formula  system  functional  remark  result
bare GaAs(110) surface  reaction AsH3(g) → AsH2* + H* (dissociative adsorption; AsH2 goes to the Ga atom and H to the As atom) at two top atoms that surface each other across a trough (bare Ga and bare As), 1.35 nm² cell  r2SCAN+rVV10  -  As-Ga distance at the transition state (a bond that the reaction forms) 2.48 Å; H-As distance at the transition state (a bond that the reaction forms) 1.72 Å; As-H distance at the transition state (a bond that the reaction breaks) 1.94 Å; lower bound on the transition state's imaginary frequency 505 cm-1
bare In$_{0.5}$Ga$_{0.5}$P(110) surface  reaction AsH3(g) → AsH2* + H* (dissociative adsorption; AsH2 goes to the Ga atom and H to the P atom) at two bonded surface atoms (bare Ga and bare P), 1.36 nm² cell  r2SCAN+rVV10  one random arrangement of the alloy  As-Ga distance at the transition state (a bond that the reaction forms) 2.49 Å; H-P distance at the transition state (a bond that the reaction forms) 1.72 Å; As-H distance at the transition state (a bond that the reaction breaks) 1.82 Å; lower bound on the transition state's imaginary frequency 881 cm-1